compound & symmetry & method & remark & result \\
\hline
Y3BeCrS7 & P63 & DFT-r2SCAN & - & bulk modulus 59 GPa \\
La$_4$Rh$_3$Zn & Pmm2, #25 & DFT-r2SCAN & - & nearest neighbours (Rh–Zn) 2.66 Å; nearest neighbours (La–Rh) 2.72 Å \\
IrPdZnIn & Pmmm & DFT-r2SCAN & metallic, and in good metals electrons carry most of the heat & bulk over shear modulus 2.90; longitudinal sound speed 4.50 km/s; transverse sound speed 2.19 km/s; mean sound speed 2.46 km/s; Debye temperature 294 K; minimum lattice thermal conductivity 0.80 W/(m K) \\
Cs$_2$YScTe$_4$ & P2/m, #10 & r2SCAN+rVV10 shifted to the HSE06 gap & - & calculated onset above band gap 0.66 eV; onset of direct absorption at 10 per μm 2.56 eV; direct absorption at 589 nm 0.32 per μm; efficiency of an ideal solar cell 0.5 μm thick by direct absorption 13.0 % \\
Rb$_4$HI$_3$ & P2/c, #13 & r2SCAN+rVV10 & - & volume 44.2 Å³/atom \\
YMg$_2$In & P4/mmm, #123 & DFT-r2SCAN & - & field gradient Vzz (Y) 2.61 ×10²¹ V/m²; field gradient's asymmetry (Y) 0.00; field gradient Vzz (Mg) 0.88 ×10²¹ V/m²; field gradient's asymmetry (Mg) 0.24; quadrupole coupling size (Mg) 4.26 MHz; highest NQR line (Mg) 1.26 MHz \\
Au$_2$Ga$_2$Sn & P6$_3$/mmc, #194 & DFT-r2SCAN & - & width of hyperbolic range 0.00 eV; mean interband ε2 from 800 to 2500 nm 44 \\
Zr4AuN2 & Cmcm, orthorhombic & DFT-r2SCAN & - & elastic constant (C44) 73.4 GPa; elastic constant (C55) 118 GPa; elastic constant (C66) 117 GPa \\
Sc$_2$CoSn$_2$ & Ibam, #72 & DFT-r2SCAN & - & states at Fermi level with spin-orbit coupling 0.48 per eV per atom \\
Ca$_2$HfVO$_6$ & P2$_1$/c, #14 & r2SCAN+U & - & mean electron effective mass 1.40 m_e \\
C$_{34}$H$_{26}$O$_4$ & P$\bar{1}$, #2 & r2SCAN+rVV10 & - & electron mass (at 12° from a) 3.5 m_e; electron mass (at 11° from b) 9.5 m_e; electron mass (at 2° from the normal to the ab plane) 25 m_e \\
CeCoF6 & R-3m & r2SCAN+U & - & nearest neighbours (Co–F) 2.02 Å; nearest neighbours (Ce–F) 2.17 Å \\